Ti4CuAl5 (space group P3m1), neutral Al vacancy (site 5 of 5), 40-atom cell, from the pure elements
functional: r²SCAN
formation energy: 2.68 eV

In$_5$Ga$_3$As$_5$Sb$_3$ (space group #8), neutral As antisite on the Sb site (site 1 of 3), 48-atom cell, from the pure elements
functional: HSE
formation energy: -0.59 eV